Simulation summary

When tetragonal Ta6GeBi (P4/nmm, tetragonal) is calculated with DFT (r2SCAN), the formation energy is -0.09 eV per atom. We ran DFT (r2SCAN) on Ba2Sm2Zn2MnFeO10 (P-4m2) and found that its formation energy is -2.64 eV per atom. When ScTiSbO6 (P321) is calculated with r²SCAN+rVV10, the formation energy is -2.80 eV per atom. When monoclinic AgVNO5 (P21/m, monoclinic) is calculated with r²SCAN+U+rVV10, the formation energy is -1.14 eV per atom. We ran r²SCAN+rVV10 on tetragonal Rb2SrCdI6 (I4/m, tetragonal) and found that its formation energy is -1.45 eV per atom. We ran DFT (r2SCAN) on MgRu (I4122) and found that its formation energy is 0.04 eV per atom. We ran r²SCAN+rVV10 on triclinic Zn3Sn3P4 (P-1, triclinic) and found that its formation energy is -0.20 eV per atom. When cubic ordered Sc0.75Ga0.25N (P-43m, cubic) is calculated with DFT (r2SCAN), the formation energy is -1.47 eV per atom. We ran DFT (r2SCAN) on triclinic Sr2AlIrS5 (P-1, triclinic) and found that its formation energy is -1.48 eV per atom. We ran DFT (r2SCAN) on monoclinic Y7Ge (P21/c, monoclinic) and found that its formation energy is -0.26 eV per atom. We ran DFT (r2SCAN) on monoclinic K2SrTc2O5F2 (P21/m, monoclinic) and found that its formation energy is -2.34 eV per atom. When triclinic NiSb3O6 (P1, triclinic) is calculated with r²SCAN+U+rVV10, the formation energy is -1.45 eV per atom.